DFT results

silicon (100)-(2×1) with a single chlorine on each dimer atom, etch step (*Si)2(*SiCl)SiCl + Cl(g) → (*Si)(*SiCl)SiCl2 + *Si• (Cl• breaking the Si-Si back bond; biaxially strained by -2%), A = 1.14 nm² per surface cell by rev-vdW-DF2//r²SCAN+rVV10 (remark: r2SCAN+rVV10 missed its lab check on barriers; a barrierless path may exist; a lower path may exist; semilocal DFT tends to lower or remove radicals' barriers; the saddle may be that of another motion; without the halogen atom's spin-orbit coupling) -> E_TS − E_separated reactants -0.22 eV
Hf2Si2O5N2 in non-crystalline form, reaction Si-N + H2 → Si-H + H-N of one molecule with one Si-N bond, at one 1.74 Å bond picked as typical, with the attacked Si bonded to 1 O and 3 N, and the leaving N to 2 Si and 1 Hf at angles of 91° and 138° to the bond by PBE0-D3(BJ) on r²SCAN+rVV10 geometries (remark: barely checked against measurements; a learned potential made the glass; other bonds change too; probably about 0.2 eV too low, to judge by coupled cluster on molecules; the search is unsure in glasses with a metal; the attacked bond doesn't fully break) -> ΔE‡ (relative to the separated gas molecule and glass) 2.57 eV, reaction barrier measured from the molecule's most stable state beside the bond 2.83 eV
porous low-k organosilicate glass (SiCOH) with two methyl groups per three Si atoms (simulated as Si27C18O45H54), reaction Si-O + H2S → Si-SH + H-O of one molecule with one Si-O bond, one representative site, d(Si–O) = 1.61 Å, ∠Si–O–Si = 149°, attacked Si bound to 4 O, leaving O to 2 Si by r²SCAN on r²SCAN+rVV10 geometries (remark: barely checked against measurements; the glass is a bond-switching model; probably about 0.2 eV too low, to judge by coupled cluster on molecules) -> ΔE‡ (relative to the separated gas molecule and glass) 2.12 eV, reaction barrier measured from the molecule's most stable state beside the bond 2.32 eV
La2Si2O7 in non-crystalline form, reaction Si-O + NH3 → Si-NH2 + H-O of one molecule with one Si-O bond, lowest of all such bonds tested by rev-vdW-DF2 on r²SCAN+rVV10 geometries (remark: barely checked against measurements; a learned potential made the glass; probably about 0.2 eV too low, to judge by coupled cluster on molecules; the search is unsure in glasses with a metal; includes a lasting rearrangement of the glass) -> ΔE‡ (relative to the separated gas molecule and glass) 0.50 eV
amorphous GeS2, reaction Ge-S + H2 → Ge-H + H-S of one molecule with one Ge-S bond, at one 2.14 Å bond picked for a low product, with the attacked Ge bonded to 3 S, and the leaving S to 2 Ge at an angle of 104° to the bond by r²SCAN on r²SCAN+rVV10 geometries (remark: barely checked against measurements; a learned potential made the glass; probably about 0.2 eV too low, to judge by coupled cluster on molecules; the attacked bond doesn't fully break) -> ΔE‡ (relative to the separated gas molecule and glass) 1.24 eV, reaction barrier measured from the molecule's most stable state beside the bond 1.25 eV
Ge(111), with one H on each top Ge atom, etch step (*Ge)2GeI2 + I(g) → (*Ge)GeI3 + *Ge• (I• breaking the Ge-Ge back bond; once the site has reacted with 1 HI), 1.25 nm² cell by r²SCAN+rVV10 (remark: this method missed its lab check on barriers; its electronic state is in doubt; semilocal DFT tends to lower or remove radicals' barriers; without the halogen atom's spin-orbit coupling) -> E_TS − E_separated reactants -0.30 eV
amorphous LaAlO3, reaction La-O + CH3OH → La-OCH3 + H-O of one molecule with one La-O bond, at one 2.64 Å bond picked as typical, with the attacked La bonded to 7 O, and the leaving O to 2 Al and 1 La at angles of 92° and 113° to the bond by rev-vdW-DF2 on r²SCAN+rVV10 geometries (remark: barely checked against measurements; a learned potential made the glass; other bonds change too; probably about 0.2 eV too low, to judge by coupled cluster on molecules; the search is unsure in glasses with a metal; the attacked bond doesn't fully break) -> ΔE‡ (relative to the separated gas molecule and glass) 2.33 eV, reaction barrier measured from the molecule's most stable state beside the bond 0.44 eV
NH2/NH-terminated β-Si3N4(0001) (6.0 NH2/nm², 6.0 NH/nm²), etch step (*N)2(*NH)SiH + HCl(g) → (*N)2(*NH)SiCl + H2(g) (HCl replacing H), 1.50 nm² slab model by RPBE//r²SCAN+rVV10 (remark: r2SCAN+rVV10 missed its lab check on barriers; a higher saddle may lie on the way) -> energy of the transition state with respect to the infinitely separated reactants 1.29 eV, activation energy of the reverse reaction starting from the adsorbed products 1.93 eV
OH-containing amorphous SiO2 (OH/Si molar ratio 1/6, cell composition Si36O75H6), reaction Si-OH + HBr → Si-Br + H2O of one molecule with one Si-OH bond, at one 1.62 Å bond in a linkage with Si–O–H angle 124°, chosen for a low saddle-point energy, nearest neighbours 4 O for the attacked Si and 1 H plus 1 Si for the leaving O by r²SCAN+rVV10 (remark: barely checked against measurements; the glass is a bond-switching model; probably about 0.2 eV too low, to judge by coupled cluster on molecules) -> ΔE‡ (relative to the separated gas molecule and glass) 0.66 eV, reaction barrier measured from the molecule's most stable state beside the bond 0.75 eV
Si52N56H16 supercell representing Si-rich amorphous SiN:H with 13 at% H, reaction Si-H + HCl → Si-Cl + H2 of one molecule with one Si-H bond, at one 1.48 Å Si–H bond selected for a low transition-state energy, attacked Si coordinated by 1 H and 3 N, leaving H by 1 Si by r²SCAN on r²SCAN+rVV10 geometries (remark: barely checked against measurements; the glass is a bond-switching model; probably about 0.2 eV too low, to judge by coupled cluster on molecules) -> ΔE‡ (relative to the separated gas molecule and glass) 1.07 eV, reaction barrier measured from the molecule's most stable state beside the bond 1.14 eV
amorphous Si40C44H60 (SiC:H, [H] = 42 at.%), reaction Si-CH3 + CH3OH → Si-OCH3 + CH4 of one molecule with one Si-CH3 bond, at one typical 1.89 Å bond of the attacked SiC4 unit, leaving-group C attached to 3 H and 1 Si, its other bonds at 111°, 111° and 112° to this one by PBE0-D3(BJ) on r²SCAN+rVV10 geometries (remark: barely checked against measurements; the glass is a bond-switching model; probably about 0.2 eV too low, to judge by coupled cluster on molecules) -> ΔE‡ (relative to the separated gas molecule and glass) 2.71 eV, reaction barrier measured from the molecule's most stable state beside the bond 2.27 eV
La2Hf2O7 in non-crystalline form, reaction Hf-O + H2 → Hf-H + H-O of one molecule with one Hf-O bond, at one 2.15 Å bond picked for a low transition state and for a low product, with the attacked Hf bonded to 6 O, and the leaving O to 2 Hf and 2 La at angles of 90°, 123° and 126° to the bond by r²SCAN on r²SCAN+rVV10 geometries (remark: barely checked against measurements; a learned potential made the glass; other bonds change too; probably about 0.2 eV too low, to judge by coupled cluster on molecules; the search is unsure in glasses with a metal; the energy may include a settling of the glass) -> ΔE‡ (relative to the separated gas molecule and glass) 0.66 eV